Computed values

## BaAl2O4 in P6322, O vacancy, site 2c at 1/3 2/3 0.25
r2SCAN with HSE06 band edges results
remark: further charges may be stable; The perfect crystal gains by a distortion that a defect or a carrier set off in another calculation, so it is probably unstable at 0 K, and these numbers are for the undistorted form
no. of unpaired electrons for defect charge +2: 0.00
no. of unpaired electrons for defect charge +1: 1
no. of unpaired electrons for defect charge 0: 0.00

## Hf3GeO8 in No. 215, substitutional N impurity at the O site (N_O), reduced coordinates (0.2, 0.2, 0.2), position 4e
r2SCAN with HSE06 band edges results
remark: further charges may be stable
no. of unpaired electrons for defect charge +3: 0.00
no. of unpaired electrons for defect charge +2: 1
no. of unpaired electrons for defect charge +1: 0.00
no. of unpaired electrons for defect charge -1: 0.00

## YCoO3 in Pnma, Cl on O's site, site 8d at 0.2 0.55 0.69
r2SCAN with HSE06 band edges results
no. of unpaired electrons for defect charge +1: 0.00
no. of unpaired electrons for defect charge 0: 1

## β-trisilicon tetranitride in No. 176, Pd in an interstitial position (Pd_i)
r2SCAN with HSE06 band edges results
no. of unpaired electrons for defect charge +2: 2
no. of unpaired electrons for defect charge +1: 1
no. of unpaired electrons for defect charge 0: 0.00
no. of unpaired electrons for defect charge -1: 1
no. of unpaired electrons for defect charge -2: 0.00